Simulation summary

the gas-phase dissociative ionization e⁻ + WO(NMe2)2 → W(NMe2)2 + O⁺ + 2 e⁻
functional: B2GP-PLYP-D3(BJ)//ωB97X-D3(BJ)
remark: not checked against measurements; a ground state's spin is unsure
thermochemical threshold energy at 0 K: 21.81 eV

gas-phase dissociative ionization e⁻ + GaMe2(OSiH3) → GaMe2⁺ + SiH3O + 2 e⁻
functional: B2GP-PLYP-D3(BJ)//ωB97X-D3(BJ)
remark: not checked against measurements
thermochemical threshold energy at 0 K: 10.89 eV

isolated system of one neutral chlorine atom and one neutral gold atom, lowest-lying state found, unrestricted orbitals
functional: scalar-relativistic r2SCAN
net number of unpaired spins (1.3 Å apart): 0.00
net number of unpaired spins (1.4 Å apart): 0.00
net number of unpaired spins (1.5 Å apart): 0.00
net number of unpaired spins (1.6 Å apart): 0.00
net number of unpaired spins (1.8 Å apart): 0.00
net number of unpaired spins (2 Å apart): 0.00

isolated system of one neutral tin atom and one neutral lead atom, lowest-energy electronic solution found, classical scattering integral over the repulsive part of the pair potential, energy as ECM
functional: scalar-relativistic MP2
remark: not checked against measurements
momentum-transfer cross section (at 100 eV): 5.85 Å²
momentum-transfer cross section (at 300 eV): 3.92 Å²

gas-phase reaction [HfCl4]2 → 2 HfCl4
functional: a collision-limit estimate on CCSD(T)//PBE0-D3(BJ)
remark: not checked against measurements; at the collision or kT/h limit
log10 of an upper bound on the high-pressure rate constant in s⁻¹ (200 °C): 13.0

strontium-doped HfO2, monoclinic P21/c polymorph, 9.38% cation-site substitution, 4.69% of O sites vacant as compensation, σ = 0, single SQS configuration, Hf29Sr3O61
functional: HSE06 on r2SCAN+rVV10 geometries
remark: not checked against measurements; the polar phase is strongly distorted
energy relative to the polar Pca21 phase: -69.1 meV per formula unit

hydroxylated (-111) face of monoclinic-phase HfO2 bearing 2.3 terminal and 2.3 bridging OH groups per square nanometer, N atom (in C9H24HfN3; bonded to 2 C and Hf, and to Hf of the surface; one of 2 alike) of the adsorbed product of the step O-H* + Hf(NEtMe)4 → O-Hf(NEtMe)3* + HNEtMe, coverage 0.76 × 10¹⁴ cm⁻²
functional: HSE06 ΔSCF on r2SCAN+rVV10 geometries
remark: its lab check passed, but had no case like this; the product may have lower forms
core-level N 1s binding energy (from the vacuum level of the adsorbate-free surface, calibrated to one measured line): 403.08 eV

amorphous-phase Ga2O3, O atom (bonded to 4 Ga; 3.17 Å from the defect) at an O vacancy holding one H (charge -1; as H on metal; the missing O was bonded to 3 Ga; nearest metals Ga at 1.7 Å, Ga at 1.9 Å, Ga at 2.3 Å, Ga at 3.4 Å and Ga at 3.6 Å)
functional: DFT (r2SCAN)
remark: such values missed their lab check; a learned potential made the glass; metals trap two of the electrons, and in HSE06 such forms are almost never as stable as charge +1
quadrupole coupling C_Q of ¹⁷O: 1.78 MHz
field-gradient asymmetry η: 0.53

gas-phase ion-pair formation e⁻ + WCpH → WH⁺ + Cp⁻ + e⁻
functional: PBE0-D3(BJ)//ωB97X-D3(BJ)
remark: not checked against measurements
thermochemical threshold energy at 0 K: 10.38 eV

diamond cubic Si [Fd-3m], Pt on Si's site next to interstitial O, charge -1, spin 1/2, about Cs symmetry, nucleus: Si with 1 Pt at 2.34 Å and 3 Si at 2.34 to 2.36 Å, 2.34 Å from the atom with the most spin, mean of 2 alike
functional: PBEsol on HSE06 geometries
remark: not a gapped ground state in this method; sensitive to the k-mesh; rough, as it's sensitive to the k-mesh; the isotropic part lacks core polarization
isotropic ²⁹Si hyperfine coupling a: -36.4 MHz
axial ²⁹Si hyperfine coupling b (A∥ = a + 2b): -8.38 MHz

4H-silicon carbide [P6_3mc, no. 186], aluminum-on-silicon substitution, polytype 4H, site Si_h, q = -1, N_def = 1E20 cm^-3, carrier scattering excluded, direction-averaged
functional: HSE06 (partly with r2SCAN force constants) + T-matrix and Boltzmann transport
remark: the same calculation in r2SCAN missed its lab check on dopants that give free carriers
lattice thermal conductivity at 300 K (with only the defect's mass change): 471 W/(m K)

clean tungsten (110) surface, reaction Mo(MeCp)(CO)2(NO) → O* + C8H7MoNO2* (Mo(MeCp)(CO)2(NO) = dicarbonyl(methylcyclopentadienyl)(nitrosyl)molybdenum) at a full inhibitor layer of acetic acid (bound by AcOH → C2H3O2* + ½ H2; 7.4 per nm²), less one molecule per cell,, cell footprint 1.48 nm², gas pressure set to 10 Pa
functional: transition-state theory on r2SCAN+rVV10
remark: not checked against measurements; a product has no bond to the surface, and might desorb; its electronic state is in doubt; with estimated vibrations
log10 of the reverse rate constant in s⁻¹ (250 °C): -11.1

GeP3 (germanium triphosphide) [R-3m, no. 166], r2SCAN-relaxed structure
functional: DFT-PBEsol
ballistic conductance per area (across the (0001) plane): 0.410 ×10¹⁵ S/m²
ballistic conductance per area (across the (10-10) plane): 0.310 ×10¹⁵ S/m²
ballistic conductance per area (across the (11-20) plane): 0.317 ×10¹⁵ S/m²
ballistic conductance per area (across the (10-11) plane): 0.333 ×10¹⁵ S/m²

InAs [F-43m], intrinsic stacking fault on (111), under 3% compressive strain along the plane's normal, counting the work against that constant stress
functional: HSE06 on r2SCAN geometries
remark: the cell has little or no gap
step in an electron's potential energy across the fault (going towards the cation face): 0.036 eV

the gas-phase dissociation COBr → CBr + O
functional: B2GP-PLYP-D3(BJ)//ωB97X-D3(BJ)
remark: not checked against measurements
bond dissociation energy at 0 K: 7.58 eV

gas-phase dissociation GeCl3(OtBu) → GeCl3 + OtBu
functional: ωB97M-V//ωB97X-D3(BJ)
remark: not checked against measurements
bond dissociation energy at 0 K: 3.68 eV